Calculations on a (001) thin film of TaPd2 intermetallic (~12 Å thick, outermost Pd replaced by Ni) with GGA-PBEsol yield a density of states within about 0.2 eV of the Fermi energy of 0.780 states/eV per atom.